| Crystal | Space group | Theory | Number of 4p electrons per bromine atom in filled states | Bromine 4p band centre (filled states only, valence band top at zero) [eV] |
|---|---|---|---|---|
| Br5 Cd1 Hg1 Rb1 | C2/c | r2SCAN+rVV10 | 5.6 | -1.24 |